| Crystal | Space group | System | Method | Remark | Result |
|---|---|---|---|---|---|
| ordered In0.25Al0.75N | C2/m, No. 12 | - | HSE06@PBE | - | calculated band-gap energy 3.05 eV |
| ordered Mg0.5Zn0.5Cl2 | P-4m2, No. 115 | +2% [110] uniaxial strain | r2SCAN+D3(BJ) | doubtful | cell length c 10.36 Å |
| Al2GaP3 | Cc | +1.5% biaxial strain in the (001) plane | PBEsol | - | calculated band-gap energy 1.37 eV |
| Sc8InGaN10 | P-1 | - | PBE | - | crystal density 4.924 g/cm3; mean NN distance 2.224 Å; unit cell dimension a 5.518 Å; cell length b 6.404 Å; cell length c 7.162 Å; ⟨d_NN⟩ (Ga site, 6-fold coordination) 2.240 Å |
| LaYH6O6 | P-6, No. 174 | - | PBE | - | reciprocal of the direction-averaged inverse hole effective mass 1.026 m₀ |
| BaTi2SnO6 | Fm-3m, No. 225 | - | SevenNet-0 (machine-learned potential) | - | bulk modulus B_0 163 GPa |
| ordered In0.5Ga0.5S | P-6m2, No. 187 | - | RPBE+D3 | doubtful: it includes the strain energy of another functional's geometry | ΔH_f -0.65 eV/atom |
| Ba2Sb2O5 | P21/c, No. 14 | (001) in-plane biaxial strain of -1% | CHGNet 0.3.0 (machine-learned potential) | - | volume 19.0 Å³ per atom |
| ordered HfSn0.5Si0.5O4 | Cmm2, No. 35 | (010) in-plane biaxial strain of -0.75% | PBE | - | maximum distance from O to its first-shell neighbors 2.110 Å; perpendicular strain ε_⊥ along the (010) normal 0.334 % |
| beta1-SiNi3 | - | - | LDA | doubtful | density of states N(E) averaged over approximately E_F ± 0.2 eV 0.440 states/eV per atom |
| orthorhombic LaScO3 | - | +1.5% [100] uniaxial strain | PBEsol | - | elastic strain energy 1.688 meV per atom; uniaxial stress (+ tensile, − compressive) 2.790 GPa |
| KLaHf2O6 | Amm2, No. 38 | - | WC | - | volume 13.7 Å³ per atom |